formula & space group & case & method & surface energy [J/m2] \\
\hline
MnCoAl$_{5}$ & Cmcm, orthorhombic & (110) facet & r2SCAN & 1.57 \\